GeSb2S2Te2 [R3m] | LAK (remark: doubtful: the gap is so narrow that the bands may be inverted) | hole mass (harmonic mean over directions) 0.200 m_e
Cs2SnSe3 [C2/m] | r2SCAN (remark: doubtful) | hole mass (harmonic mean over directions) 1.688 m_e
SnGeS4 [P2/m], +2.25% shear strain between [010] and [001] | PBE+D3(BJ) (remark: doubtful) | hole mass (harmonic mean over directions) 1.144 m_e
Al₃PN₂ [Cmc2₁], -3% uniaxial strain along [001] | PBE (remark: doubtful) | hole mass (harmonic mean over directions) 1.052 m_e
ordered Na₀.₅Li₀.₅NbO₃ [R3] | PBEsol | hole mass (harmonic mean over directions) 2.671 m_e
HfZr₂SiO₈ [I4̄], on the lattice of HfZr2TiO8 | PBE (remark: doubtful) | hole mass (harmonic mean over directions) 2.304 m_e
YMn₂O₄ [C2/c], +2% biaxial strain in the (001) plane, other dimensions held | PBE (remark: not the ground state) | hole mass (harmonic mean over directions) 1.913 m_e | largest spin moment on one atom 4.417 μB | energy relative to the unstrained cell 9.522 meV/atom | mean in-plane stress, positive in tension 5.938 GPa
ordered Sn₀.₅Ge₀.₅Se [Pmc2₁], +2% uniaxial strain along [100] | PBE | hole mass (harmonic mean over directions) 0.361 m_e
In₂SiGeO₇ [Cm], -0.8% uniaxial strain along [001] | PBEsol (remark: doubtful) | hole mass (harmonic mean over directions) 2.277 m_e
ScSb2FeO6 [R3m] | PBEsol | hole mass (harmonic mean over directions) 1.264 m_e | largest spin moment on one atom 3.956 μB
HfPtSi [F4̄3m] | LAK | hole mass (harmonic mean over directions) 0.380 m_e | shear modulus (Hill average) 73.61 GPa | Young's modulus (Hill average) 192.7 GPa | elastic constant C11 242.2 GPa | elastic constant C12 131.4 GPa
InCu₇O₄ [C2/m] | PBEsol (remark: doubtful: the gap is so narrow that the bands may be inverted) | hole mass (harmonic mean over directions) 1.355 m_e
SrGa₂As₂ [P2₁/c], -1% biaxial strain in the (001) plane | revPBE+D3(BJ) | hole mass (harmonic mean over directions) 0.559 m_e
KCr₃O₈ [C2/m], +2% uniaxial strain along [001], other dimensions held | PBEsol (remark: doubtful: the gap is so narrow that the bands may be inverted) | hole mass (harmonic mean over directions) 2.405 m_e
NaSbTe₂ [P3m1] | PBE | hole mass (harmonic mean over directions) 0.128 m_e
LiMg6InO8 [P4/mmm], +0.75% biaxial strain in the (110) plane | PBE (remark: doubtful) | hole mass (harmonic mean over directions) 1.473 m_e
NbS₂Cl₂ [C2/m], -3.6% uniaxial strain along [001], other dimensions held | WC | hole mass (harmonic mean over directions) 1.883 m_e
rock-salt NaBr, at 1.5 GPa | LDA+SOC | hole mass (harmonic mean over directions) 0.829 m_e
CoBr₂ [P3̄m1] | r²SCAN+rVV10 (remark: doubtful) | hole mass (harmonic mean over directions) 0.818 m_e
La4O3S3 [P2/m], at 4.5 GPa | PBEsol+D3(BJ) (remark: doubtful) | hole mass (harmonic mean over directions) 0.604 m_e
Al₃As₂PO₁₂ [C2], +1.6% uniaxial strain along [001] | PBE (remark: doubtful) | hole mass (harmonic mean over directions) 7.536 m_e
Li₂CuI₃ [P3̄m1] | PBEsol | hole mass (harmonic mean over directions) 0.886 m_e | shear modulus (Hill average) 13.97 GPa | Young's modulus (Hill average) 36.35 GPa | elastic constant C11 50.02 GPa | elastic constant C12 25.06 GPa
Ti2Si3C5 [R3m], -0.8% uniaxial strain along [1-100] | r2SCAN (remark: doubtful) | hole mass (harmonic mean over directions) 0.748 m_e
CdZnW2O8 [P2], +1.5% biaxial strain in the (010) plane | PBEsol (remark: doubtful) | hole mass (harmonic mean over directions) 1.478 m_e